DFT results

HSE predicts that cubic lithium bismuthide has a net magnetic moment of 0.00 μB/atom.
r²SCAN predicts that L12 PdCu3 (space group Pm-3m) has a net magnetic moment of 0.00 μB/atom.
r2SCAN+rVV10 gives tetragonal K5Te3 (space group I4/m) a net magnetic moment of 0.00 μB/atom.
rev-vdW-DF2 gives rhombohedral InGaS2 (space group R3m) a net magnetic moment of 0.00 μB/atom.
r²SCAN predicts that beta-lithium aluminum hydride has a net magnetic moment of 0.00 μB/atom.
r2SCAN+D4 predicts that rhombohedral ZnGeP2S6 (space group R3) has a net magnetic moment of 0.00 μB/atom.
r²SCAN gives MgZnGa (space group P63mc) a net magnetic moment of 0.00 μB/atom.
r²SCAN gives rock-salt YS (space group Fm-3m) a net magnetic moment of 0.00 μB/atom.
GGA-PBEsol gives hexagonal KPd3In2 (space group P6/mmm) a net magnetic moment of 0.00 μB/atom.
r²SCAN gives BaCuF (space group R-3m) a net magnetic moment of 0.00 μB/atom.
r²SCAN gives YBiO2Se (space group I4mm) a net magnetic moment of 0.00 μB/atom.
HSE gives NaMgF3 (space group Pm-3m) a net magnetic moment of 0.00 μB/atom.
r2SCAN+rVV10 predicts that monoclinic NaH2F2(BF4) (space group C2) has a net magnetic moment of 0.00 μB/atom.
r2SCAN+U gives cubic perovskite strontium chromite a net magnetic moment of 0.00 μB/atom.
r2SCAN+rVV10 predicts that tetragonal CsLiBr2 (space group P4/nmm) has a net magnetic moment of 0.00 μB/atom.
GGA-PBE predicts that CsPt2Bi2 (space group I4/mmm) has a net magnetic moment of 0.00 μB/atom.
r²SCAN gives Sr3SnS4 (space group Cmc21) a net magnetic moment of 0.00 μB/atom.
GGA-PBEsol predicts that monoclinic potassium peroxydicarbonate (KCO3) (space group C2/c) has a net magnetic moment of 0.00 μB/atom.
r2SCAN+rVV10 predicts that rhombohedral lead bromide iodide (PbIBr) (space group R-3m) has a net magnetic moment of 0.00 μB/atom.
r2SCAN+rVV10 predicts that trigonal Tl18VO4(PO4)5 (space group P3) has a net magnetic moment of 0.00 μB/atom.
r²SCAN predicts that ReGa3 (space group Cmmm) has a net magnetic moment of 0.00 μB/atom.
r²SCAN gives tetragonal Na2NbVN4 (space group P4mm) a net magnetic moment of 0.00 μB/atom.
r²SCAN predicts that rhombohedral RbBaTeCl (space group R3m) has a net magnetic moment of 0.00 μB/atom.
r²SCAN predicts that orthorhombic Nb3Re (space group Immm) has a net magnetic moment of 0.00 μB/atom.
GGA-PBEsol gives YTiO3Cl (space group C2/m) a net magnetic moment of 0.00 μB/atom.
r2SCAN+rVV10 predicts that rhombohedral Cs2SF6 (space group R3m) has a net magnetic moment of 0.00 μB/atom.
GGA-PBE gives cubic YSb7 (space group Pm-3m) a net magnetic moment of 0.00 μB/atom.
HSE gives monoclinic InGaO3 a net magnetic moment of 0.00 μB/atom.
r²SCAN gives cubic SmLu (space group Fd-3m) (remark: 4f moments left out) a net magnetic moment of 0.00 μB/atom.
r²SCAN predicts that monoclinic titanium oxyfluoride (TiOF2) (space group C2) has a net magnetic moment of 0.00 μB/atom.
r²SCAN gives OsAsP (space group Pmn21) a net magnetic moment of 0.00 μB/atom.
r2SCAN+rVV10 predicts that tetragonal sodium trifluoroberyllate (NaBeF3) (space group I-4) has a net magnetic moment of 0.00 μB/atom.